Simulation summary

Within DFT-PBEsol, the (11-20) surface of In4PSb3 in R3m (6.7 Å film) is found to have an E_surf of 0.47 J m-2.
Within vdW-DF3-opt2, Hf3Zr3GaBi2 in P-62m (remark: doubtful: it includes the strain energy of another functional's geometry) is found to have a formation energy per atom of -0.42 eV/atom.
A Si dopant on a S site (Si_S) in 1T-NbS2 (12.5% Si substitution) was studied in optB88-vdW, where its N(E) within ~0.4 eV of EF equals 0.512 states/eV per atom.
Within DFT-r2SCAN, a Li dopant on a Hg site (Li_Hg) (site 1 of 2) in ZnHg2Te3 in P3m1 (1 in every 8 substituted) is found to have an energy of substitution of -1.08 eV.